Computed values

When V3W2Mo3 [Immm] is calculated with DFT-PBEsol, the N(E) within ~0.2 eV of EF is 0.536 states/eV per atom.

We ran PET-MAD-S 1.6 (machine-learned potential) on chalcopyrite zinc tin arsenide and found that its bulk modulus is 58 GPa.

When a (10-11)-oriented surface of Ir4Ni [R-3m] (4.6 Å thin film) is calculated with r2SCAN+rVV10, the N(E) within ~0.2 eV of EF is 1.616 states/eV per atom.

We ran SevenNet-0 (machine-learned potential) on a neutral native Bi interstitial in PtPd9Bi2 [P4/mmm] (24-atom supercell, referenced to the pure elements) (remark: doubtful: the cell, or its vacuum, may be too small for this result) and found that its energy of formation is 2.05 eV.